First-principles data

Task: estimate the DD-PBE0 result for interstitial hydrogen in amorphous gallium zinc oxide (Ga:Zn = 5:1) (mean value over the sites) (remark: a learned potential made the glass; not checked against measurements).
Answer: lowest single-hop barrier (charge +1, the proton moves to another O) 0.73 eV, lowest single-hop barrier (charge -1, H moves among the metals) 0.81 eV and lowest single-hop barrier (charge -1, from H on metal to a hydroxyl) 1.37 eV

Task: estimate the HISS result for an O vacancy holding two H in amorphous In-Zn oxide (In:Zn = 1:1) (mean over sites) (remark: a learned potential made the glass; not checked against measurements; a larger cell would probably lower r2SCAN's barrier at most sites).
Answer: lowest single-hop barrier (charge 0, from two H on metals to H2) 1.37 eV and lowest single-hop barrier (charge 0, from two H on metals to one H on metal and a hydroxyl) 1.21 eV

Q: What does HISS give for interstitial hydrogen in amorphous indium zinc oxide (In:Zn = 1:3) (mean value over the sites) (remark: a learned potential made the glass; not checked against measurements; only 7 of 28 sites gave a value; in r2SCAN it would probably ionise first at some sites; a larger cell would probably lower r2SCAN's barrier at most sites)?
A: The lowest single-hop barrier (charge -1, from H on metal to a hydroxyl) is 1.25 eV.

Task: estimate the DFT-HSE06 result for interstitial H in amorphous In-Ga-Zn oxide (In:Ga:Zn = 2:1:1) (mean over 3 sites with 1 In + 2 Zn around the hydroxyl's O) (remark: a learned potential made the glass; not checked against measurements).
Answer: lowest single-hop barrier (charge +1, the proton moves to another O) 1.01 eV

Task: estimate the DD-PBE0 result for interstitial hydrogen in amorphous gallium zinc oxide (Ga:Zn = 2:1) (mean value over the sites) (remark: a learned potential made the glass; not checked against measurements).
Answer: lowest single-hop barrier (charge +1, the proton moves to another O) 0.77 eV and lowest single-hop barrier (charge -1, from H on metal to a hydroxyl) 1.68 eV

Q: What does DFT-HSE06 give for a H2_i molecule in a-In-Ga-Zn-O at an In:Ga:Zn atomic ratio of 4:2:3 (mean over near-void sites) (remark: a learned potential made the glass; not checked against measurements)?
A: The lowest single-hop barrier (charge 0, from H2 to one H on metal and a hydroxyl) is 0.46 eV and the lowest single-hop barrier (charge 0, H2 moves to another place) is 1.47 eV.

Q: What does DFT-r2SCAN give for O-vacancy defect in an a-In-Ga-O film composition of In:Ga = 1:2 (atomic) (mean value over the sites) (remark: a learned potential made the glass; not checked against measurements)?
A: The lowest single-hop barrier (charge +2, the vacancy moves) is 0.68 eV.

Q: What does DFT-HSE06 give for a single H atom trapped in an O vacancy in low-density amorphous InGaZnO4 (5.53 g cm⁻³) (averaged over 3 sites with neighbourhood 3 In + 1 Ga) (remark: a learned potential made the glass; not checked against measurements)?
A: The lowest single-hop barrier (charge +1, from H on metal to a hydroxyl) is 1.03 eV.

Task: estimate the DFT-HSE06 result for an O vacancy holding one H in amorphous Ga-Zn oxide (Ga:Zn = 1:5) (mean over 5 sites with 1 Ga + 3 Zn around the site) (remark: a learned potential made the glass; not checked against measurements).
Answer: lowest single-hop barrier (charge +1, H moves among the metals) 1.59 eV

Q: What does HSE06 (relaxed in HSE06) give for an O vacancy holding two H in amorphous In-Ga-Zn oxide (In:Ga:Zn = 5:1:6) (mean over sites) (remark: a learned potential made the glass; not checked against measurements)?
A: The lowest single-hop barrier (charge 0, H moves among the metals) is 0.70 eV.

Task: estimate the HISS result for interstitial hydrogen in amorphous indium zinc oxide (In:Zn = 2:1) (mean value over the sites) (remark: a learned potential made the glass; not checked against measurements; only 9 of 32 sites gave a value; in r2SCAN it would probably ionise first at most sites; a larger cell would probably lower r2SCAN's barrier at most sites).
Answer: lowest single-hop barrier (charge -1, from H on metal to a hydroxyl) 1.48 eV

Task: estimate the HISS result for interstitial hydrogen in amorphous indium gallium oxide (In:Ga = 3:1) (mean value over the sites) (remark: a learned potential made the glass; not checked against measurements; in r2SCAN it would probably ionise first at some sites).
Answer: lowest single-hop barrier (charge -1, H moves among the metals) 0.82 eV

Task: estimate the DFT-HSE06 result for H interstitial in amorphous In-Ga-Zn-O (In:Ga:Zn = 5:1:3) (averaged over 8 sites with neighbourhood 1 In + 1 Zn) (remark: a learned potential made the glass; not checked against measurements; in r2SCAN it would probably ionise first at some sites; a larger cell would probably lower r2SCAN's barrier at some sites).
Answer: lowest single-hop barrier (charge -1, H moves among the metals) 0.65 eV

Task: estimate the DFT-HSE06 result for hydrogen-occupied oxygen vacancy (one H) in a-In-Ga-Zn-O, metal atomic ratio In:Ga:Zn = 1:1:4 (averaged over 3 sites with neighbourhood 1 In + 3 Zn) (remark: a learned potential made the glass; not checked against measurements; in r2SCAN it would probably ionise first at some sites).
Answer: lowest single-hop barrier (charge +1, from H on metal to a hydroxyl) 1.35 eV and lowest single-hop barrier (charge +1, H moves among the metals) 2.03 eV

Q: What does DD-PBE0 give for H_O in a-InZnO (In:Zn = 1:5) (mean value over the sites) (remark: a learned potential made the glass; not checked against measurements)?
A: The lowest single-hop barrier (charge +1, H moves among the metals) is 1.25 eV.

Q: What does DD-PBE0 give for two H trapped at one O vacancy in amorphous In–Ga–Zn–O with an In:Ga:Zn cation ratio of 10:1:1 (mean value over the sites) (remark: a learned potential made the glass; not checked against measurements; in r2SCAN it would probably ionise first at some sites)?
A: The lowest single-hop barrier (charge 0, H moves among the metals) is 0.97 eV.